First-principles data

* trigonal Zn2MgSeTe2 (P3m1), ε_[0001] = +1.2%, uniaxial: GGA-PBEsol ΔE vs. the undeformed cell 0.848 meV atom⁻¹, uniaxial stress σ (positive in tension) 0.866 GPa
* hexagonal In2Ni3Ge (P6/mmm), -0.8% equibiaxial strain in (11-20): TM electronic DOS in a window of about ±0.2 eV centered on the Fermi energy 0.552 states/eV per atom
* trigonal La2SSeH2 (P-3m1): r2SCAN meta-GGA atomic volume 19.0 Å^3/atom
* cubic ZrMgF6: HSE06 hybrid DFT D_calc 2.993 g/cm3, mean nearest-neighbor separation 1.987 angstrom, lattice parameter a 7.987 angstrom, average distance from the Zr site to its 6 nearest neighbors 2.010 angstrom
* BaAuSi2P3 (P21/m): SevenNet-0 (machine-learned potential) formation enthalpy -0.52 eV per atom
* orthorhombic Au3Fe (Pmmn), using the TaAu3 cell parameters: AM05 theoretical energy band gap 0.00 eV
* CdMg2SeTe2 (I-4m2): r2SCAN meta-GGA CBM effective mass 0.17 m0
* tetragonal AlGaScN3 (I4mm), P = 2.5 GPa: r2SCAN meta-GGA theoretical energy band gap 1.22 eV
* Cs2PbBr4 (C2/m): r2SCAN+rVV10 CBM effective mass 0.67 m0
* orthorhombic Hf2BC (Amm2): GGA-PBEsol electronic DOS in a window of about ±0.2 eV centered on the Fermi energy 0.325 states/eV per atom, mean carrier speed at the Fermi energy 5.100 10⁵ m/s, G_VRH 162.3 GPa, Young's modulus (Voigt–Reuss–Hill average) 390.8 GPa, polycrystalline Poisson's ratio ν (Hill average) 0.204, longitudinal wave speed cL in a polycrystal 5.745 km s⁻¹
* tetragonal PtAg2BaSi (I4mm): HSE06 hybrid DFT frequency of the lowest Γ-point optical mode (negative values denote imaginary frequencies) 55.49 cm-1
* monoclinic SnZn2Te2Se2 (P2): PET-MAD-S 1.6 (machine-learned potential) (remark: without LO-TO splitting) highest-frequency Γ mode without LO–TO splitting 213 cm-1
* tetragonal ordered Cs0.5K0.5NaTe (P4mm), -1.2% equibiaxial strain in (110): PET-OMat-S (machine-learned potential) frequency of the lowest Γ-point optical mode (negative values denote imaginary frequencies) 47.81 cm-1
* MgNi4Sb (F-43m): GGA-PBEsol polycrystalline Poisson's ratio ν (Hill average) 0.344, longitudinal wave speed cL in a polycrystal 5.239 km s⁻¹, speed of sound (shear waves, polycrystal) 2.553 km s⁻¹, ΘD (elastic) 362.5 K
* monoclinic Pt4IrCo (C2/m): AM05 electronic DOS in a window of about ±0.4 eV centered on the Fermi energy 1.298 states/eV per atom, electron spin polarization in an energy window around EF -20.77 %, largest local spin magnetic moment μ_spin 1.978 μ_B
* orthorhombic ordered TaMo0.5W0.5N2 (Amm2): HSE06 hybrid DFT formation enthalpy -0.72 eV per atom
* cubic RhV2 (Fd-3m): RPA@PBEsol (remark: doubtful: it includes the strain energy of another functional's geometry) formation enthalpy -0.16 eV per atom
* NbRu2Al (Fm-3m), +1.5% biaxial strain in the (001) plane, other dimensions held: PET-OMat-S (machine-learned potential) ΔE vs. the undeformed cell 10.52 meV atom⁻¹, average of the two in-plane principal stresses (tension taken as positive) 7.321 GPa
* LaHBrI (P63mc): rVV10 atomic volume 27.9 Å^3/atom
* orthorhombic ordered Ga0.75Al0.25P0.5As0.5 (Pmm2): r2SCAN+D3(BJ) static relative permittivity 11.5
* Pt2Pd2Mg (Immm): PET-OMat-S (machine-learned potential) formation enthalpy -0.39 eV per atom
* trigonal ordered GaTe0.25S0.75 (P3m1): r2SCAN+rVV10 formation enthalpy -0.65 eV per atom
* monoclinic SnSr2S3 (C2/c): HSE06 hybrid DFT (remark: doubtful: it includes the strain energy of another functional's geometry) formation enthalpy -1.67 eV per atom
* tetragonal TiNI (P4/nmm): HSE06+D3(BJ) formation enthalpy -1.29 eV per atom